Simulation summary

r²SCAN+rVV10 gives the reaction Si3H8(g) → SiH(SiH3)2* + H* (dissociative adsorption) at the two atoms of one dimer (bare Si and bare Si) on otherwise H-saturated Si(001)(2×1) (2.36 nm² supercell) a transition-state interatomic distance of the Si–Si bond made in the reaction of 2.89 angstrom, a d(H–Si) at the TS (bond formed) of 1.61 angstrom, a d(Si–H) at the TS (bond cleaved) of 1.72 angstrom and a lower limit of the transition-state imaginary frequency of 107 cm-1.